Computed values

crystal; space group; case; theory; remark; result
LaMnF5; C2/c; Sc substituting for La, 1 in 4; HSE06 hybrid DFT; not the ground state; "calculated width of the largest electronic gap close to EF 4.975 eV; calculated HOMO-LUMO energy gap ΔEHL 4.975 eV; total spin magnetic moment of the cell 20 μ_B; maximum site-projected spin moment 4.439 μ_B"
tetragonal CoCuMoNi4W; I4mm; -; PET-OMat-S (machine-learned potential); -; cell volume per atom 12.1 Å³ per atom